ScLuF6 (P2/m, #10) | PBEsol | ΔHf -3.9 eV atom⁻¹
NbSnC2 (P-3m1, #164) | PBEsol | ΔHf 0.5 eV atom⁻¹
CdSiO3 (Cm) | PBE | ΔHf -1.8 eV atom⁻¹ [experiment: CdSiO3 (phase not stated): formation enthalpy = -284.5 kcal/mol, or -2.467 eV/atom (298 K)]
NiCu2Al3 (P4/mmm, #123) | PBEsol | ΔHf -0.4 eV atom⁻¹
Zr7C3N4 (C2/m, #12) | MACE-MPA-0 (machine-learned potential) | ΔHf -1.4 eV atom⁻¹
BiMn2NiO6 (Cmcm, #63) | PBE+U | ΔHf -1.5 eV atom⁻¹
IrRuGe2 (Pmc21) | TPSS (remark: doubtful: it includes the strain energy of another functional's geometry) | ΔHf -0.3 eV atom⁻¹
GaSbAs2 (R3m) | PBE (remark: doubtful: it includes the strain energy of another functional's geometry) | ΔHf 0.1 eV atom⁻¹
AuTlMn3O8 (Cm, #8) | r2SCAN (remark: doubtful: it includes the strain energy of another functional's geometry) | ΔHf -1.5 eV atom⁻¹
Mg3GaN (Pm-3m, #221) | SevenNet-0 (machine-learned potential) | ΔHf -0.4 eV atom⁻¹
CuGaS2 (P3m1) | PBE | ΔHf -0.5 eV atom⁻¹
Zn2SnSiO6 (R3, #146) | PBEsol | ΔHf -1.9 eV atom⁻¹
BaAl2ZrO6 (R32, #155) | LDA | ΔHf -3.3 eV atom⁻¹
Ga3PSb2 (P3m1) | PET-OMat-S (machine-learned potential) | ΔHf -0.2 eV atom⁻¹
InAlP2 (Pmc21, #26) | PBE+D3 (remark: doubtful: it includes the strain energy of another functional's geometry) | ΔHf -0.8 eV atom⁻¹
LiInBr4 (Cmmm) | LDA | ΔHf -1.3 eV atom⁻¹